| Crystal | Space group | Method | Remark | Top optical phonon [cm⁻¹] |
|---|---|---|---|---|
| LaTeCl | P4/nmm | r²SCAN | without LO-TO splitting | 234 |